Simulation summary

rock-salt magnesium oxide, point defect Pt_Mg, charge -1, spin 1/2, about D4h symmetry, nucleus: Mg with 6 O at 2.09 to 2.13 Å, 2.95 Å from the atom with the most spin, mean of 4 alike; PBEsol on HSE06 geometries; ²⁵Mg NQCC: -1.37 MHz; atomic spin population (Voronoi partitioning): -0.002 electrons